Calculated properties

According to LAK on r²SCAN geometries, an O atom (bonded to 2 In and 1 Ga at 1.84 to 2.11 Å) in low-density a-InGaZnO4 (ρ = 5.53 g/cm³) (sample 8, generated by quenching, no defect introduced) (remark: such values missed their lab check; a learned potential made the glass) has a ¹⁷O quadrupolar coupling constant C_Q of 4.94 MHz.